When monoclinic LuGaO3 [C2/m, #12] is calculated with RPBE, the theoretical lowest direct bandgap is 3.126 eV.
We ran vdW-DF-cx on monoclinic Mn2CrO4 [C2/c, #15] and found that its ΔHf is -1.85 eV atom⁻¹.